Simulation summary

Q: What does r²SCAN+rVV10 give for a surface Ir atom (bonded to 9 Ir, and to Sn of the adsorbate; 0.1 Å above the adsorbate-free surface's top heavy atom) beside reacted Sn(NMe2)4 (split into C6H18N3Sn (on Ir) and C2H6N (on Ir)) on uncovered (111) face of iridium (at a coverage of 0.98/nm²) (remark: other products may be lower)?
A: The smallest bonded Ir–Ir distance is 2.68 Å, the max. Ir-Ir bond distance is 2.80 Å and the distance from surface Ir to the bonded Sn atom of the adsorbate is 2.54 Å.